First-principles data

| Crystal | Symmetry | System | Theory | Largest atomic spin magnetic moment [Bohr magnetons] |
|---|---|---|---|---|
| InVP2Cl2 | Pm | +1% biaxial strain in the (100) plane | revPBE | 1.730 |
| Eu2CdB6O12 | R-3 | - | PBE+U | 6.740 |